Simulation summary

## GeO<sub>2</sub> in Ibam
r2SCAN results
crystal elongation from the Wulff construction: 1.27
Wulff shape flatness: 1.62
area fraction of the dominant facet family in the Wulff shape: 64 %
Wulff-shape surface energy Σγ_hkl A<sub>hkl</sub>/ΣA_hkl: 0.607 J m-2
E<sub>f</sub> of a 5 nm nanoparticle: -1.645 eV atom⁻¹
Wulff crystal sphericity: 0.79

## HfTl<sub>2</sub>O<sub>3</sub> in P2<sub>1</sub>/m, interstitial O (O<sub>i</sub>)
the study of a defect in HSE06 (with r2SCAN+rVV10's lattice and size correction) results
HSE06 donor charge transition level below the conduction band minimum: 1.50 eV
HSE06 defect acceptor level above the VBM: 1.34 eV
depth of the deepest CTL from the closest band edge (HSE06 hybrid functional): 0.69 eV

## Pt<sub>2</sub>Co in I4<sub>1</sub>/amd, (116)-oriented surface
r2SCAN results
work function Φ: 5.21 eV

## RbGa3 in I-4m2
r2SCAN+rVV10 results
formation energy from the elements: -0.23 eV atom⁻¹

## Co<sub>21</sub>Ge<sub>2</sub>B<sub>6</sub> in Fm-3m
r2SCAN results
formation energy E<sub>f</sub> of the most favorable swap defect between two different elements: 0.53 eV

## GaCo<sub>4</sub>Ti<sub>3</sub> in R-3m
PBEsol results
formation energy from the elements: -0.48 eV atom⁻¹

## SrPt3Cu2 in P6/mmm
r2SCAN results
net magnetic moment μ: 0.00 μB/atom

## Ta3Os2 in Cmm2, (010) surface
r2SCAN results
work function Φ: 4.29 eV

## CrFeY<sub>2</sub>O<sub>6</sub> in P2<sub>1</sub>/c
r2SCAN+rVV10 results
net magnetic moment μ: 0.20 μB/atom

## Sc3Ge4 in Cmcm
r2SCAN+rVV10 results
computed band gap E<sub>g</sub>: 0.00 eV

## Al<sub>4</sub>Gd<sub>4</sub>O<sub>11</sub> in Pm
r2SCAN results
compression modulus: 182 GPa

## Cr<sub>7</sub>C<sub>3</sub> in Pnma
PBEsol results
net magnetic moment μ: 0.00 μB/atom

## TlAgS2 in I-42d
r2SCAN results
atomic volume: 25.7 Å3/atom

## NiMg<sub>3</sub>Pr in Cmmm
r2SCAN results
shear modulus: 24 GPa
Young's modulus E: 63 GPa

## Nb<sub>10</sub>C<sub>7</sub> in C2/m, S interstitial defect (S<sub>i</sub>)
r2SCAN results
binding energy E<sub>b</sub> of one inserted S atom: 1.15 eV
V(host + one S atom) − V(host): 8.9 Å³
change in total cell magnetisation on addition of one sulfur atom: 0.00 μB

## Ru<sub>3</sub>Ta in P6<sub>3</sub>/mmc
r2SCAN results
atomic volume: 14.5 Å3/atom

## Zr<sub>3</sub>Li<sub>4</sub>O<sub>8</sub> in C2/m
HSE06 results
computed band gap E<sub>g</sub>: 4.66 eV

## ZrSc<sub>8</sub>N<sub>6</sub> in R-3
r2SCAN results
computed band gap E<sub>g</sub>: 0.00 eV

## La<sub>3</sub>N<sub>2</sub> in C2/m, (010)-oriented surface
r2SCAN+rVV10 results
work function Φ: 2.78 eV

## Pt5Se8 in F-43m, (100) surface
r2SCAN results
work function Φ: 5.12 eV

## Bi<sub>2</sub>Pb<sub>3</sub>Se<sub>6</sub> in R-3m, neutral missing Se atom (VSe), under selenium-rich conditions
HSE06+D3 results
ΔE<sub>f</sub>: 2.21 eV

## Sn<sub>2</sub>CaP<sub>2</sub> in P6<sub>3</sub>/mmc
HSE06 results
computed band gap E<sub>g</sub>: 0.79 eV

## ilmenite-type ZnGeO<sub>3</sub>, Ga interstitial defect (Ga<sub>i</sub>)
the study of a defect (r2SCAN, against HSE06's band edges, with one trapped carrier's self-interaction removed) results
defect formation energy at mid-gap under the most favorable growth conditions: 0.63 eV
interstitial formation energy at mid-gap (elemental reference): -0.61 eV

## HgCuTe<sub>2</sub> in I-42d, (103)-oriented surface
r2SCAN results
remark: on (103), next to Te
ΔE‡_diss from H<sub>2</sub>(g) (r²SCAN): 1.036 eV
transition-state (TS) energy for H<sub>2</sub> splitting at the r2SCAN level: 1.04 eV

## Ru<sub>2</sub>O<sub>5</sub> in C2/c, neutral missing O atom (VO)
r2SCAN results
ΔM<sub>tot</sub> per vacancy: 0.00 μB

## GeSeS in P21/c
r2SCAN+rVV10, without spin-orbit coupling, over all directions results
electron effective mass m*: 0.78 m₀

## NiMg<sub>7</sub>O<sub>8</sub> in P4/mmm
r2SCAN results
formation energy from the elements: -2.75 eV atom⁻¹

## AlFe<sub>3</sub>Lu<sub>2</sub> in R-3m, (0001)-oriented surface
r2SCAN results
work function Φ: 3.27 eV

## Al<sub>13</sub>La<sub>16</sub> in P-62m
r2SCAN results
remark: the magnetic order is undecided
net magnetic moment μ: 0.01 μB/atom

## Ag<sub>6</sub>GeO<sub>8</sub>S in I4<sub>1</sub>/amd, Mn-on-Ge substitution (MnGe)
a hydrogen-like model (on r2SCAN's band mass) results
remark: a hydrogen-like estimate
donor ionisation energy (E<sub>C</sub> − E<sub>D</sub>): 0.23 eV
ionisation energy of the defect's deepest level with respect to the closer band edge: 0.23 eV

## Al<sub>2</sub>SrSb<sub>2</sub>O<sub>7</sub> in R32
HSE06 results
computed direct band gap: 4.71 eV

## TaCu<sub>2</sub>LiSe<sub>4</sub> in P-42m
r2SCAN results
compression modulus: 23 GPa